Calculated properties

Task: estimate the rev-vdW-DF2 result for monoclinic YClBr2 in No. 12.
Answer: bulk modulus 11 GPa

Task: estimate the PET-MAD-S 1.6 (machine-learned potential) result for monoclinic Cd2Cu4Si2TeSe7 in No. 8.
Answer: bulk modulus 56 GPa

Task: estimate the DFT (PBEsol) result for In2Ir2O7 in Fd-3m.
Answer: bulk modulus 204 GPa

Task: estimate the PET-MAD-S 1.6 (machine-learned potential) result for tetragonal SnScTe in No. 129.
Answer: bulk modulus 63 GPa

Task: estimate the SevenNet-0 (machine-learned potential) result for LaRh2CoGa4 in R-3m.
Answer: bulk modulus 109 GPa

Task: estimate the DFT (PBEsol) result for tetragonal PtCoZr4 in No. 124.
Answer: bulk modulus 141 GPa

Task: estimate the MACE-MPA-0 (machine-learned potential) result for orthorhombic Ga8AgCu3V2Zr2 in No. 42.
Answer: bulk modulus 101 GPa

Q: What does DFT (PBEsol) give for monoclinic Al4InSc3N8 in No. 6?
A: The bulk modulus is 167 GPa.